DFT results

diamond cubic Si, pair made of substitutional N and substitutional Ge, total magnetization (μB): 0 for q = +1, 1 for q = 0 | r²SCAN | configuration-coordinate difference ΔQ between the q = +1 and q = 0 equilibrium geometries 3.67 amu^½ Å | maximum ionic displacement between the +1 and 0 charge states 0.44 Å
α-Ge, pair made of substitutional In and substitutional Al, total magnetization (μB): 1 for q = -1, 0 for q = -2 | HSE06 (remark: the pair isn't bound at some charges) | configuration-coordinate difference ΔQ between the q = -1 and q = -2 equilibrium geometries 2.34 amu^½ Å | maximum ionic displacement between the -1 and -2 charge states 0.11 Å
wurtzite AlN in P63mc, Os on Al's site, net spin 2 μB at charge -1 and 3 μB at charge -2 | DD-r2SCAN | configuration-coordinate difference ΔQ between the q = -1 and q = -2 equilibrium geometries 8.53 amu^½ Å | maximum ionic displacement between the -1 and -2 charge states 0.56 Å
cubic Y2O3 in Ia-3, cubic, substitutional Si impurity at the Y site, Y site in a shell of 6 O, mean radius 2.28 Å, charge states +2 and +1 with net moments of 1 μB and 0 μB respectively | HSE06 | configuration-coordinate difference ΔQ between the q = +2 and q = +1 equilibrium geometries 2.75 amu^½ Å | maximum ionic displacement between the +2 and +1 charge states 0.16 Å